At the r²SCAN level, a Si dangling bond (backed by two C and one O) with added H near the interface of SiO2 on 3C-SiC(001) (0.7 Å into the 3C-SiC from interface 1) (remark: one site in one model; shallow levels aren't counted; a lower structure may be missing) shows a stable charge across the gap of 3C-SiC of 0.00 e.